Formula; System; Method; Shortest interfacial S-Ti bond, adsorbate S to substrate Ti [angstrom]
MeSH adsorbed on bare TiN(100); coverage 0.86 × 10¹⁴ cm⁻², molecular state; rev-vdW-DF2; 2.66